When tetragonal Hf₄GaPb [I422] is calculated with DFT (PBEsol), the formation enthalpy is -0.22 eV atom⁻¹.
We ran DFT (PBEsol) on CrFe5Ir2N2 [I4/mmm] (remark: doubtful) and found that its formation enthalpy is -0.15 eV atom⁻¹.
We ran RPA@r2SCAN on cubic CuIn₂ [Fm3̄m] and found that its formation enthalpy is -0.04 eV atom⁻¹.
We ran DFT (PBEsol) on Mg3HgS4 [Cmmm] and found that its formation enthalpy is -1.08 eV atom⁻¹.
We ran HSE06 hybrid DFT on cubic MgPtPdSi [F4̄3m] and found that its formation enthalpy is -0.75 eV atom⁻¹.
When monoclinic In₃GaP₂Sb₂ [C2] is calculated with r2SCAN meta-GGA, the formation enthalpy is -0.29 eV atom⁻¹.
We ran DFT (PBEsol) on monoclinic CaTa₂O₆ [C2/m] and found that its formation enthalpy is -3.06 eV atom⁻¹.
We ran r2SCAN+D3(BJ) on tetragonal MgZn₂Se₃ [P4̄m2] and found that its formation enthalpy is -1.03 eV atom⁻¹.
When GePb3SiC4Sn [P1] is calculated with DFT (PBEsol), the formation enthalpy is 0.93 eV atom⁻¹.
When Ga6PNSb4 [C222] is calculated with r2SCAN meta-GGA, the formation enthalpy is -0.11 eV atom⁻¹.
We ran MS0 on La2AlSi2 [Immm] (remark: doubtful: it includes the strain energy of another functional's geometry) and found that its formation enthalpy is -0.59 eV atom⁻¹.
We ran r2SCAN+D3(BJ)+SOC on trigonal ZrSn₃S₆Te₂ [P3m1] and found that its formation enthalpy is -0.72 eV atom⁻¹.